MgLa₂Sb₄ (P-4m2); DFT-r2SCAN; magnetic moment 0.00 μB/atom
InCa₂RbBr₆ (Amm2); r²SCAN+rVV10; magnetic moment 0.00 μB/atom
YSb₃Se₆ (R3m); r²SCAN+D4; magnetic moment 0.00 μB/atom
FeLiK₂Cl₆ (I4/mcm); r²SCAN+U+rVV10; magnetic moment 0.00 μB/atom
Ba3TiTc2O9 (Amm2); DFT-r2SCAN; magnetic moment 0.00 μB/atom
Cu₂Li₅Na₂Cl₁₁ (P-1); DFT-r2SCAN; magnetic moment 0.00 μB/atom
CdCa₂Sb₂ (Cmc2₁); DFT-r2SCAN; magnetic moment 0.00 μB/atom
Ca2AuSb (I41/amd); r²SCAN+rVV10; magnetic moment 0.00 μB/atom
Be₉Ti₂La (R-3m); DFT-PBE; magnetic moment 0.18 μB/atom
Be₃Cu₂Y (P6/mmm); DFT-r2SCAN; magnetic moment 0.00 μB/atom
Pt₃HfB₂ (P6/mmm); DFT-r2SCAN; magnetic moment 0.00 μB/atom
Co₂KF₆ (Imma); r²SCAN+U; magnetic moment 0.11 μB/atom